Formula, Space group, Theory, Result
Nb14MoPd, "P4/mmm, tetragonal", DFT-r2SCAN, occupation n_4d per Nb atom 4.2; occupied Nb 4d band center relative to the Fermi level -1.75 eV; occupation n_4d per Mo atom 5.2; occupied Mo 4d band center relative to the Fermi level -1.99 eV; occupation n_4d per Pd atom 9.1; occupied Pd 4d band center relative to the Fermi level -3.88 eV
ScZrN2, "P4/mmm, tetragonal", DFT-r2SCAN, 400–700 nm absorption cross section per volume of a sphere in water in the small-particle limit 41 μm²/μm³; 700–1350 nm absorption cross section per volume of a sphere in water in the small-particle limit 3.4 μm²/μm³